{"formula": "ErTaSi", "sg": "No. 129", "xc": "GGA-PBEsol", "bulk modulus [GPa]": 123}
{"formula": "Sc5Si2Sb2", "sg": "No. 64", "xc": "r²SCAN+rVV10", "bulk modulus [GPa]": 82}